ordered In₀.₇₅Ga₀.₂₅Se (space group P3m1) by DFT (LDA) (remark: doubtful: it includes the strain energy of another functional's geometry) => formation enthalpy -0.5 eV per atom
InBN2 (space group R3m) by SevenNet-l3i5 (machine-learned potential) => lowest zone-centre optic mode frequency (negative when imaginary) 184.6 cm-1